At the PBEsol on rescaled r2SCAN geometries level, brittle cleavage along a (101̄0) sheet of Si solutes occupying N lattice sites in hexagonal N1 Ta1 [P6̄m2, no. 187] (WC-type, 1/4 Si per primitive surface cell (2.95 per nm²), neutral, cleavage plane between layers spaced 1.70 Å, one side N-terminated, the other Ta-terminated) (remark: not checked against measurements; may be of another magnetic state; the guest affects this cut only indirectly) shows a change in unrelaxed cleavage energy per Si atom with respect to the pristine crystal of -1.41 eV, a maximum traction under rigid separation (estimated at the r2SCAN peak-traction opening) of 55.0 GPa and a peak traction change Δσ_max/σ_max,0 relative to the pure crystal (estimated at the r²SCAN peak opening) of -12.6 %.